Calculations on BaCu<sub>2</sub>O<sub>6</sub>Sr<sub>3</sub> (C2) with PBEsol (remark: doubtful: it relaxed to a cell whose proportions differ from the given one's by over 8%) yield a calculated band gap E<sub>g</sub> of 0.0 eV.

Calculations on the neutral point defect V<sub>In</sub> (site 3 of 4) in In<sub>11</sub>La<sub>3</sub>Pd (P4/mmm) (supercell of 30 atoms) with PBEsol yield a near-Fermi-level density of states (DOS, window half-width ≈ 0.4 eV) of 0.463 states/eV per atom.